Relaxed structures from a DFT study of Al(iPr-amd)(C2H5)2 adsorbed on Al-terminated NiAl(100)

They can include metastable forms and reference structures, such as a clean host or a free molecule. Learned potentials proposed many of the starting structures, and made any amorphous part.

A slab (Al73C12H27N2Ni54), relaxed in rev-vdW-DF2 with the first 72 atoms held:
168
Lattice="12.2214 0 0 0 12.2214 0 0 0 27.5" pbc="T T F"
Al 2.037 0 6
Al 6.111 0 6
Al 10.184 0 6
Al 0 2.037 6
Al 4.074 2.037 6
Al 8.148 2.037 6
Al 2.037 4.074 6
Al 6.111 4.074 6
Al 10.184 4.074 6
Al 0 6.111 6
Al 4.074 6.111 6
Al 8.148 6.111 6
Al 2.037 8.148 6
Al 6.111 8.148 6
Al 10.184 8.148 6
Al 0 10.184 6
Al 4.074 10.184 6
Al 8.148 10.184 6
Ni 0 0 7.44
Ni 4.074 0 7.44
Ni 8.148 0 7.44
Ni 2.037 2.037 7.44
Ni 6.111 2.037 7.44
Ni 10.184 2.037 7.44
Ni 0 4.074 7.44
Ni 4.074 4.074 7.44
Ni 8.148 4.074 7.44
Ni 2.037 6.111 7.44
Ni 6.111 6.111 7.44
Ni 10.184 6.111 7.44
Ni 0 8.148 7.44
Ni 4.074 8.148 7.44
Ni 8.148 8.148 7.44
Ni 2.037 10.184 7.44
Ni 6.111 10.184 7.44
Ni 10.184 10.184 7.44
Al 2.037 0 8.881
Al 6.111 0 8.881
Al 10.184 0 8.881
Al 0 2.037 8.881
Al 4.074 2.037 8.881
Al 8.148 2.037 8.881
Al 2.037 4.074 8.881
Al 6.111 4.074 8.881
Al 10.184 4.074 8.881
Al 0 6.111 8.881
Al 4.074 6.111 8.881
Al 8.148 6.111 8.881
Al 2.037 8.148 8.881
Al 6.111 8.148 8.881
Al 10.184 8.148 8.881
Al 0 10.184 8.881
Al 4.074 10.184 8.881
Al 8.148 10.184 8.881
Ni 0 0 10.321
Ni 4.074 0 10.321
Ni 8.148 0 10.321
Ni 2.037 2.037 10.321
Ni 6.111 2.037 10.321
Ni 10.184 2.037 10.321
Ni 0 4.074 10.321
Ni 4.074 4.074 10.321
Ni 8.148 4.074 10.321
Ni 2.037 6.111 10.321
Ni 6.111 6.111 10.321
Ni 10.184 6.111 10.321
Ni 0 8.148 10.321
Ni 4.074 8.148 10.321
Ni 8.148 8.148 10.321
Ni 2.037 10.184 10.321
Ni 6.111 10.184 10.321
Ni 10.184 10.184 10.321
Al 0.002 2.057 11.741
Al 2.029 4.078 11.747
Al 0.006 6.099 11.745
Al 2.069 0.003 11.772
Al 6.095 0.004 11.812
Al 10.157 0.001 11.762
Al 4.095 2.005 11.801
Al 8.125 2.026 11.771
Al 6.112 4.073 11.806
Al 10.186 4.074 11.762
Al 4.097 6.134 11.804
Al 8.126 6.123 11.775
Al 2.072 8.146 11.77
Al 6.101 8.138 11.815
Al 10.165 8.149 11.765
Al 0.004 10.185 11.762
Al 4.079 10.178 11.798
Al 8.144 10.183 11.789
Ni 12.21 0.036 13.136
Ni 2.001 2.087 13.183
Ni 10.233 2.063 13.19
Ni 4.044 4.058 13.15
Ni 8.153 4.077 13.233
Ni 2.003 6.068 13.199
Ni 10.231 6.091 13.176
Ni -0.001 8.125 13.16
Ni 10.206 10.184 13.243
Ni 0.016 4.078 13.278
Ni 8.11 8.179 13.32
Ni 2.035 10.197 13.256
Ni 6.127 10.179 13.285
Ni 8.09 12.192 13.314
Ni 6.093 1.943 13.444
Ni 6.111 6.194 13.45
Ni 4.152 8.13 13.447
Ni 4.119 12.207 13.427
Al 8.222 2.044 14.52
Al 8.235 6.102 14.538
Al 1.992 8.1 14.534
Al 10.226 0.024 14.567
Al 1.963 0.07 14.56
Al 12.213 2.028 14.641
Al 6.075 4.067 14.614
Al 10.199 4.08 14.639
Al 4.008 6.034 14.642
Al 12.211 6.125 14.643
Al 10.233 8.125 14.58
Al 0.001 10.2 14.614
Al 4.033 10.168 14.633
Al 3.999 2.079 14.653
Al 2.053 4.072 14.666
Al 8.241 10.191 14.679
Al 6.15 12.093 14.849
Al 6.179 8.266 14.855
H 2.707 10.514 16.159
C 7.514 10.19 16.603
N 6.548 8.942 16.747
N 6.527 11.421 16.747
H 7.576 2.031 16.832
H 7.813 6.189 16.899
H 8.852 0.797 17.086
H 5.468 6.375 17.139
C 3.275 10.273 17.084
H 5.182 1.543 17.281
H 8.96 7.501 17.274
H 2.604 8.184 17.252
C 7.944 1.24 17.516
H 9.324 9.382 17.459
Al 5.244 10.174 17.534
H 9.222 11.122 17.534
C 8.051 6.996 17.619
C 8.624 10.207 17.644
H 3.123 11.232 17.626
H 1.38 9.375 17.725
C 6.838 0.228 17.817
C 6.845 7.917 17.825
C 2.461 9.155 17.76
C 5.612 7.03 18.014
C 5.563 1 18.163
H 4.685 7.601 18.16
H 8.231 1.758 18.445
H 4.76 0.351 18.541
H 8.284 6.488 18.57
H 8.295 10.144 18.694
H 7.151 11.894 18.712
H 7.015 8.469 18.763
H 2.739 9.016 18.815
H 5.776 1.747 18.942
H 5.747 6.382 18.894
C 5.116 10.093 19.549
H 4.809 9.053 19.764
H 4.205 10.68 19.774
H 7.136 9.942 20.437
C 6.184 10.477 20.585
H 6.412 11.554 20.571
H 5.853 10.242 21.61

A slab (Al73C12H27N2Ni54), relaxed in rev-vdW-DF2 with the first 72 atoms held:
168
Lattice="12.2214 0 0 0 12.2214 0 0 0 27.5" pbc="T T F"
Al 2.037 0 6
Al 6.111 0 6
Al 10.184 0 6
Al 0 2.037 6
Al 4.074 2.037 6
Al 8.148 2.037 6
Al 2.037 4.074 6
Al 6.111 4.074 6
Al 10.184 4.074 6
Al 0 6.111 6
Al 4.074 6.111 6
Al 8.148 6.111 6
Al 2.037 8.148 6
Al 6.111 8.148 6
Al 10.184 8.148 6
Al 0 10.184 6
Al 4.074 10.184 6
Al 8.148 10.184 6
Ni 0 0 7.44
Ni 4.074 0 7.44
Ni 8.148 0 7.44
Ni 2.037 2.037 7.44
Ni 6.111 2.037 7.44
Ni 10.184 2.037 7.44
Ni 0 4.074 7.44
Ni 4.074 4.074 7.44
Ni 8.148 4.074 7.44
Ni 2.037 6.111 7.44
Ni 6.111 6.111 7.44
Ni 10.184 6.111 7.44
Ni 0 8.148 7.44
Ni 4.074 8.148 7.44
Ni 8.148 8.148 7.44
Ni 2.037 10.184 7.44
Ni 6.111 10.184 7.44
Ni 10.184 10.184 7.44
Al 2.037 0 8.881
Al 6.111 0 8.881
Al 10.184 0 8.881
Al 0 2.037 8.881
Al 4.074 2.037 8.881
Al 8.148 2.037 8.881
Al 2.037 4.074 8.881
Al 6.111 4.074 8.881
Al 10.184 4.074 8.881
Al 0 6.111 8.881
Al 4.074 6.111 8.881
Al 8.148 6.111 8.881
Al 2.037 8.148 8.881
Al 6.111 8.148 8.881
Al 10.184 8.148 8.881
Al 0 10.184 8.881
Al 4.074 10.184 8.881
Al 8.148 10.184 8.881
Ni 0 0 10.321
Ni 4.074 0 10.321
Ni 8.148 0 10.321
Ni 2.037 2.037 10.321
Ni 6.111 2.037 10.321
Ni 10.184 2.037 10.321
Ni 0 4.074 10.321
Ni 4.074 4.074 10.321
Ni 8.148 4.074 10.321
Ni 2.037 6.111 10.321
Ni 6.111 6.111 10.321
Ni 10.184 6.111 10.321
Ni 0 8.148 10.321
Ni 4.074 8.148 10.321
Ni 8.148 8.148 10.321
Ni 2.037 10.184 10.321
Ni 6.111 10.184 10.321
Ni 10.184 10.184 10.321
Al 8.141 10.195 11.749
Al 6.12 12.209 11.749
Al 10.165 12.22 11.742
Al 2.036 0.001 11.763
Al 8.148 2.036 11.765
Al 4.071 2.055 11.767
Al 12.22 2.064 11.765
Al 2.038 4.077 11.788
Al 6.099 4.093 11.773
Al 10.196 4.096 11.776
Al 4.085 6.119 11.813
Al 8.15 6.107 11.806
Al 12.218 6.125 11.812
Al 2.044 8.146 11.792
Al 6.09 8.125 11.803
Al 10.217 8.126 11.796
Al 4.074 10.15 11.769
Al 12.219 10.153 11.773
Ni 12.184 0.007 13.145
Ni 8.168 8.18 13.135
Ni 2.036 2.029 13.239
Ni 6.126 1.985 13.171
Ni 10.162 1.986 13.196
Ni 8.14 4.075 13.243
Ni 6.148 10.211 13.224
Ni 10.14 10.22 13.185
Ni 4.093 12.218 13.174
Ni 0.035 4.135 13.324
Ni 4.04 4.114 13.328
Ni 2.046 6.088 13.275
Ni 2.017 10.211 13.262
Ni 8.144 12.201 13.277
Ni 6.029 6.098 13.447
Ni 0.002 8.103 13.416
Ni 4.115 8.063 13.437
Ni 10.289 6.127 13.454
Al 6.114 3.976 14.532
Al 10.179 3.999 14.525
Al 4.104 10.216 14.524
Al 2.014 0.016 14.618
Al 6.097 0.014 14.645
Al 10.192 0.005 14.643
Al 4.092 1.986 14.584
Al 8.14 2.02 14.636
Al 12.199 2 14.571
Al 8.159 6.152 14.613
Al 2.055 8.193 14.581
Al 6.206 8.195 14.645
Al 10.137 8.226 14.644
Al 12.158 10.25 14.576
Al 2.035 3.985 14.696
Al 8.152 10.165 14.669
Al 0.147 6.083 14.856
Al 3.949 6.056 14.861
H 1.586 9.463 16.352
C 2.041 4.729 16.619
H 6.085 4.519 16.833
H 10.23 4.552 16.82
N 0.815 5.722 16.755
N 3.289 5.693 16.758
H 4.106 9.609 17.01
H 4.81 3.307 17.167
H 11.508 3.345 17.155
H 5.761 6.89 17.17
H 10.517 6.893 17.152
C 2.01 8.984 17.259
H 1.163 2.974 17.522
H 2.909 2.978 17.536
C 5.291 4.217 17.546
C 11.025 4.253 17.534
Al 2.077 6.999 17.594
H 3.041 10.885 17.641
C 2.033 3.627 17.671
C 3.239 9.8 17.675
C 4.33 5.377 17.813
C 11.983 5.417 17.802
C 11.139 6.673 18.035
H 1.185 9.177 17.98
C 5.16 6.638 18.06
H 4.542 7.512 18.309
H 11.74 7.568 18.25
H 5.817 3.958 18.48
H 10.499 3.993 18.467
H 2.023 3.97 18.719
H 3.792 5.139 18.743
H 0.288 5.18 18.737
H 3.581 9.557 18.692
H 5.858 6.476 18.896
H 10.459 6.515 18.886
C 1.975 6.794 19.603
H 0.911 6.969 19.847
H 2.146 5.742 19.894
H 3.88 7.574 20.413
H 2.561 8.757 20.399
C 2.794 7.691 20.547
H 2.58 7.468 21.605

A slab (Al73C12H27N2Ni54), relaxed in rev-vdW-DF2 with the first 72 atoms held:
168
Lattice="12.2214 0 0 0 12.2214 0 0 0 27.5" pbc="T T F"
Al 2.037 0 6
Al 6.111 0 6
Al 10.184 0 6
Al 0 2.037 6
Al 4.074 2.037 6
Al 8.148 2.037 6
Al 2.037 4.074 6
Al 6.111 4.074 6
Al 10.184 4.074 6
Al 0 6.111 6
Al 4.074 6.111 6
Al 8.148 6.111 6
Al 2.037 8.148 6
Al 6.111 8.148 6
Al 10.184 8.148 6
Al 0 10.184 6
Al 4.074 10.184 6
Al 8.148 10.184 6
Ni 0 0 7.44
Ni 4.074 0 7.44
Ni 8.148 0 7.44
Ni 2.037 2.037 7.44
Ni 6.111 2.037 7.44
Ni 10.184 2.037 7.44
Ni 0 4.074 7.44
Ni 4.074 4.074 7.44
Ni 8.148 4.074 7.44
Ni 2.037 6.111 7.44
Ni 6.111 6.111 7.44
Ni 10.184 6.111 7.44
Ni 0 8.148 7.44
Ni 4.074 8.148 7.44
Ni 8.148 8.148 7.44
Ni 2.037 10.184 7.44
Ni 6.111 10.184 7.44
Ni 10.184 10.184 7.44
Al 2.037 0 8.881
Al 6.111 0 8.881
Al 10.184 0 8.881
Al 0 2.037 8.881
Al 4.074 2.037 8.881
Al 8.148 2.037 8.881
Al 2.037 4.074 8.881
Al 6.111 4.074 8.881
Al 10.184 4.074 8.881
Al 0 6.111 8.881
Al 4.074 6.111 8.881
Al 8.148 6.111 8.881
Al 2.037 8.148 8.881
Al 6.111 8.148 8.881
Al 10.184 8.148 8.881
Al 0 10.184 8.881
Al 4.074 10.184 8.881
Al 8.148 10.184 8.881
Ni 0 0 10.321
Ni 4.074 0 10.321
Ni 8.148 0 10.321
Ni 2.037 2.037 10.321
Ni 6.111 2.037 10.321
Ni 10.184 2.037 10.321
Ni 0 4.074 10.321
Ni 4.074 4.074 10.321
Ni 8.148 4.074 10.321
Ni 2.037 6.111 10.321
Ni 6.111 6.111 10.321
Ni 10.184 6.111 10.321
Ni 0 8.148 10.321
Ni 4.074 8.148 10.321
Ni 8.148 8.148 10.321
Ni 2.037 10.184 10.321
Ni 6.111 10.184 10.321
Ni 10.184 10.184 10.321
Al 0.012 2.045 11.743
Al 8.148 6.106 11.745
Al 10.184 8.124 11.737
Al 6.114 -0.001 11.798
Al 4.087 2.027 11.807
Al 8.123 2.025 11.77
Al 2.04 4.075 11.776
Al 6.105 4.061 11.779
Al 10.192 4.086 11.756
Al 4.075 6.129 11.791
Al 12.218 6.107 11.752
Al 2.06 8.179 11.806
Al 6.084 8.166 11.797
Al 0.035 10.186 11.776
Al 4.062 10.175 11.815
Al 8.115 10.191 11.769
Al 2.052 12.206 11.79
Al 10.177 12.216 11.768
Ni 8.181 8.097 13.147
Ni 10.175 10.135 13.131
Ni 2.064 2.025 13.246
Ni 10.177 2.05 13.157
Ni 8.166 4.112 13.158
Ni 12.199 4.139 13.242
Ni 2.014 6.12 13.21
Ni 6.13 6.106 13.235
Ni 12.184 8.114 13.153
Ni 0.028 12.218 13.246
Ni 6.093 1.991 13.347
Ni 4.088 4.056 13.263
Ni 10.185 6.103 13.282
Ni 6.058 10.243 13.344
Ni 4.088 12.208 13.299
Ni 8.131 12.213 13.341
Ni 4.063 8.209 13.425
Ni 2.085 10.254 13.454
Al 12.186 2.093 14.479
Al 8.198 2.119 14.56
Al 2.032 4.08 14.611
Al 6.15 4.08 14.629
Al 10.161 4.06 14.642
Al 4.065 6.088 14.598
Al 8.145 6.106 14.642
Al 1.949 8.134 14.633
Al 6.196 8.146 14.607
Al 10.177 8.15 14.635
Al 8.183 10.102 14.553
Al 12.142 10.122 14.586
Al 10.221 12.192 14.571
Al 1.978 0.092 14.711
Al 0.008 6.141 14.659
Al 6.145 0.013 14.766
Al 4.072 2.059 14.751
Al 4.112 10.264 14.804
H 8.076 0.713 16.466
H 0.702 11.684 16.454
H 4.531 8.065 16.842
N 6.34 11.901 16.757
C 1.473 0.154 16.86
Al 3.594 0.641 16.889
H 12.03 1.572 16.929
N 4.301 10.783 16.94
H 2.574 9.677 16.993
C 7.585 0.265 17.354
H 1.353 2.314 17.371
H 8.617 10.544 17.368
C 0.767 1.384 17.454
C 5.549 11.106 17.462
C 3.436 9.77 17.68
H 1.853 11.745 17.68
H 9.631 11.947 17.73
H 6.653 2.175 17.794
C 4.054 8.374 17.783
C 8.633 11.509 17.901
H 3.253 7.647 17.993
H 4.786 3.245 18.125
C 7.312 1.444 18.284
H 3.054 3.417 18.373
H 0.513 1.241 18.518
H 8.268 1.946 18.499
H 4.796 8.295 18.589
C 3.789 1.381 18.749
H 6.637 9.739 18.689
C 3.952 2.911 18.762
C 5.966 10.603 18.815
H 8.537 11.317 18.979
H 1.782 9.941 19.085
C 2.856 10.18 19.058
H 6.859 1.153 19.243
H 4.644 0.915 19.268
H 2.971 11.247 19.286
H 2.901 1.113 19.35
H 5.117 10.295 19.422
H 6.513 11.373 19.364
H 4.133 3.302 19.778
H 3.324 9.616 19.878

A slab (Al73C12H27N2Ni54), relaxed in rev-vdW-DF2 with the first 72 atoms held:
168
Lattice="12.2214 0 0 0 12.2214 0 0 0 27.5" pbc="T T F"
Al 2.037 0 6
Al 6.111 0 6
Al 10.184 0 6
Al 0 2.037 6
Al 4.074 2.037 6
Al 8.148 2.037 6
Al 2.037 4.074 6
Al 6.111 4.074 6
Al 10.184 4.074 6
Al 0 6.111 6
Al 4.074 6.111 6
Al 8.148 6.111 6
Al 2.037 8.148 6
Al 6.111 8.148 6
Al 10.184 8.148 6
Al 0 10.184 6
Al 4.074 10.184 6
Al 8.148 10.184 6
Ni 0 0 7.44
Ni 4.074 0 7.44
Ni 8.148 0 7.44
Ni 2.037 2.037 7.44
Ni 6.111 2.037 7.44
Ni 10.184 2.037 7.44
Ni 0 4.074 7.44
Ni 4.074 4.074 7.44
Ni 8.148 4.074 7.44
Ni 2.037 6.111 7.44
Ni 6.111 6.111 7.44
Ni 10.184 6.111 7.44
Ni 0 8.148 7.44
Ni 4.074 8.148 7.44
Ni 8.148 8.148 7.44
Ni 2.037 10.184 7.44
Ni 6.111 10.184 7.44
Ni 10.184 10.184 7.44
Al 2.037 0 8.881
Al 6.111 0 8.881
Al 10.184 0 8.881
Al 0 2.037 8.881
Al 4.074 2.037 8.881
Al 8.148 2.037 8.881
Al 2.037 4.074 8.881
Al 6.111 4.074 8.881
Al 10.184 4.074 8.881
Al 0 6.111 8.881
Al 4.074 6.111 8.881
Al 8.148 6.111 8.881
Al 2.037 8.148 8.881
Al 6.111 8.148 8.881
Al 10.184 8.148 8.881
Al 0 10.184 8.881
Al 4.074 10.184 8.881
Al 8.148 10.184 8.881
Ni 0 0 10.321
Ni 4.074 0 10.321
Ni 8.148 0 10.321
Ni 2.037 2.037 10.321
Ni 6.111 2.037 10.321
Ni 10.184 2.037 10.321
Ni 0 4.074 10.321
Ni 4.074 4.074 10.321
Ni 8.148 4.074 10.321
Ni 2.037 6.111 10.321
Ni 6.111 6.111 10.321
Ni 10.184 6.111 10.321
Ni 0 8.148 10.321
Ni 4.074 8.148 10.321
Ni 8.148 8.148 10.321
Ni 2.037 10.184 10.321
Ni 6.111 10.184 10.321
Ni 10.184 10.184 10.321
Al 2.038 4.092 11.744
Al 2.043 8.133 11.743
Al 6.113 0 11.796
Al 4.109 2.037 11.775
Al 12.197 2.034 11.764
Al 8.127 2.051 11.81
Al 6.132 4.042 11.802
Al 10.162 4.066 11.769
Al 0.007 6.106 11.757
Al 4.066 6.111 11.751
Al 8.152 6.113 11.805
Al 6.136 8.172 11.8
Al 10.156 8.164 11.789
Al 4.103 10.183 11.77
Al 8.139 10.177 11.812
Al 12.2 10.186 11.764
Al 2.043 12.217 11.767
Al 10.184 12.22 11.787
Ni 2.034 2.068 13.13
Ni 0.035 8.124 13.142
Ni 0.048 4.104 13.203
Ni 4.042 4.109 13.181
Ni 6.09 6.091 13.151
Ni 10.205 6.125 13.212
Ni 4.032 8.101 13.195
Ni 2.021 10.152 13.179
Ni 4.08 0.012 13.262
Ni 8.157 0.017 13.262
Ni 10.122 2.022 13.298
Ni 2.05 6.106 13.292
Ni 10.151 10.202 13.315
Ni 0.03 12.195 13.26
Ni 6.147 2.032 13.444
Ni 6.18 10.187 13.429
Ni 8.119 3.989 13.461
Ni 8.168 8.255 13.473
Al 10.253 4.09 14.514
Al 4.027 10.133 14.526
Al 2.044 0.013 14.62
Al 10.272 0.013 14.641
Al 0.04 2.055 14.55
Al 3.997 2.099 14.585
Al 2.034 4.052 14.641
Al 0.006 6.129 14.643
Al 8.134 6.121 14.607
Al 6.042 8.079 14.601
Al 10.287 8.13 14.618
Al 2.018 8.152 14.633
Al 0.03 10.13 14.603
Al 6.072 12.213 14.65
Al 6.03 4.126 14.666
Al 4.094 6.104 14.663
Al 8.208 10.351 14.824
Al 8.191 1.907 14.851
H 4.766 0.207 16.203
C 9.59 0.013 16.571
N 8.587 1.218 16.74
H 9.602 4.064 16.826
H 9.699 9.14 16.831
N 8.64 10.984 16.756
H 7.091 8.924 16.864
H 10.898 2.852 17.091
C 5.373 12.185 17.104
H 4.847 10.05 17.188
H 11.369 0.951 17.334
H 7.216 3.537 17.268
H 11.413 11.424 17.361
C 10.754 0.064 17.544
C 9.979 3.28 17.512
C 9.038 9.729 17.509
Al 7.343 12.169 17.575
H 5.164 0.886 17.688
C 7.758 8.921 17.742
C 8.89 2.248 17.811
C 4.659 10.983 17.75
H 3.566 11.129 17.773
H 8.004 7.869 17.953
C 7.601 2.998 18.152
H 10.25 3.804 18.443
H 6.804 2.335 18.521
H 10.487 0.076 18.612
H 7.19 9.319 18.597
H 9.212 1.698 18.705
H 10.845 10.049 18.746
C 9.784 9.805 18.849
H 4.992 10.806 18.783
H 7.796 3.746 18.935
H 9.728 8.805 19.306
H 9.316 10.511 19.547
C 7.207 12.122 19.588
H 6.202 0.317 19.793
H 7.097 11.05 19.837
H 9.222 0.21 20.458
C 8.176 0.522 20.608
H 8.159 1.621 20.57
H 7.91 0.239 21.64

A slab (Al73C12H27N2Ni54), relaxed in rev-vdW-DF2 with the first 72 atoms held:
168
Lattice="12.2214 0 0 0 12.2214 0 0 0 27.5" pbc="T T F"
Al 2.037 0 6
Al 6.111 0 6
Al 10.184 0 6
Al 0 2.037 6
Al 4.074 2.037 6
Al 8.148 2.037 6
Al 2.037 4.074 6
Al 6.111 4.074 6
Al 10.184 4.074 6
Al 0 6.111 6
Al 4.074 6.111 6
Al 8.148 6.111 6
Al 2.037 8.148 6
Al 6.111 8.148 6
Al 10.184 8.148 6
Al 0 10.184 6
Al 4.074 10.184 6
Al 8.148 10.184 6
Ni 0 0 7.44
Ni 4.074 0 7.44
Ni 8.148 0 7.44
Ni 2.037 2.037 7.44
Ni 6.111 2.037 7.44
Ni 10.184 2.037 7.44
Ni 0 4.074 7.44
Ni 4.074 4.074 7.44
Ni 8.148 4.074 7.44
Ni 2.037 6.111 7.44
Ni 6.111 6.111 7.44
Ni 10.184 6.111 7.44
Ni 0 8.148 7.44
Ni 4.074 8.148 7.44
Ni 8.148 8.148 7.44
Ni 2.037 10.184 7.44
Ni 6.111 10.184 7.44
Ni 10.184 10.184 7.44
Al 2.037 0 8.881
Al 6.111 0 8.881
Al 10.184 0 8.881
Al 0 2.037 8.881
Al 4.074 2.037 8.881
Al 8.148 2.037 8.881
Al 2.037 4.074 8.881
Al 6.111 4.074 8.881
Al 10.184 4.074 8.881
Al 0 6.111 8.881
Al 4.074 6.111 8.881
Al 8.148 6.111 8.881
Al 2.037 8.148 8.881
Al 6.111 8.148 8.881
Al 10.184 8.148 8.881
Al 0 10.184 8.881
Al 4.074 10.184 8.881
Al 8.148 10.184 8.881
Ni 0 0 10.321
Ni 4.074 0 10.321
Ni 8.148 0 10.321
Ni 2.037 2.037 10.321
Ni 6.111 2.037 10.321
Ni 10.184 2.037 10.321
Ni 0 4.074 10.321
Ni 4.074 4.074 10.321
Ni 8.148 4.074 10.321
Ni 2.037 6.111 10.321
Ni 6.111 6.111 10.321
Ni 10.184 6.111 10.321
Ni 0 8.148 10.321
Ni 4.074 8.148 10.321
Ni 8.148 8.148 10.321
Ni 2.037 10.184 10.321
Ni 6.111 10.184 10.321
Ni 10.184 10.184 10.321
Al 6.103 4.054 11.744
Al 4.062 6.111 11.739
Al 10.176 0.034 11.757
Al 4.054 2.024 11.765
Al 8.14 2.014 11.765
Al 12.217 2.046 11.796
Al 2.033 4.069 11.771
Al 10.182 4.087 11.778
Al 8.155 6.111 11.755
Al 12.215 6.125 11.789
Al 10.193 8.136 11.755
Al 2.037 8.169 11.79
Al 6.119 8.153 11.767
Al 0.044 10.186 11.764
Al 4.086 10.192 11.81
Al 8.137 10.187 11.763
Al 2.046 12.215 11.794
Al 6.104 12.19 11.818
Ni 10.211 10.227 13.045
Ni 0 0 13.236
Ni 6.075 2.028 13.193
Ni 0.004 4.105 13.234
Ni 4.08 4.111 13.201
Ni 8.119 4.084 13.191
Ni 2.056 6.115 13.23
Ni 6.087 6.062 13.155
Ni 4.094 8.102 13.2
Ni 8.172 8.133 13.229
Ni 3.999 0.006 13.348
Ni 2.012 2.006 13.284
Ni 10.161 2.028 13.261
Ni 10.154 6.142 13.313
Ni 12.216 8.183 13.286
Ni 6.24 10.125 13.358
Ni 2.029 10.245 13.381
Ni 8.179 12.158 13.399
Al 8.088 2.067 14.533
Al 4.074 2.098 14.56
Al 2.043 4.081 14.608
Al 6.098 4.066 14.627
Al 10.162 4.087 14.61
Al 0.021 6.125 14.641
Al 4.085 6.105 14.632
Al 8.087 6.082 14.597
Al 6.125 8.055 14.602
Al 2.058 8.156 14.626
Al 10.204 8.2 14.599
Al 4.14 10.123 14.599
Al 12.114 10.202 14.636
Al 6.088 12.21 14.641
Al 10.235 0.016 14.675
Al 12.194 2.116 14.676
Al 8.362 10.109 14.666
Al 1.961 0.045 14.812
N 9.657 9.376 16.144
C 10.909 10.238 16.431
H 8.364 7.832 16.471
N 10.577 11.72 16.644
H 8.923 1.67 16.69
H 2.723 11.104 16.848
Al 12.042 0.882 16.893
C 2.229 12.098 16.87
H 4.14 0.896 17.043
C 8.873 8.544 17.16
H 12.091 8.609 17.226
H 7.106 9.846 17.18
H 8.585 11.45 17.276
C 3.15 0.905 17.533
H 2.76 1.933 17.455
C 11.81 9.635 17.511
H 10.482 7.12 17.597
H 0.53 10.199 17.567
H 1.406 11.874 17.588
C 9.473 11.99 17.645
C 9.091 1.249 17.698
H 1.083 3.526 17.877
C 7.696 9.218 17.87
H 11.573 3.708 18.138
C 9.651 7.629 18.108
H 9.848 1.877 18.188
H 7.016 8.425 18.225
H 8.148 1.365 18.253
H 8.958 6.847 18.458
H 11.395 9.599 18.525
H 3.323 0.693 18.602
C 0.262 3.249 18.559
C 0.119 1.722 18.699
H 7.977 9.822 18.741
H 10.043 8.14 18.997
C 9.782 11.516 19.071
H 1.031 1.307 19.158
H 9.808 10.428 19.164
H 11.533 1.503 19.413
H 10.745 11.908 19.423
H 0.46 3.736 19.528
H 9 11.887 19.753
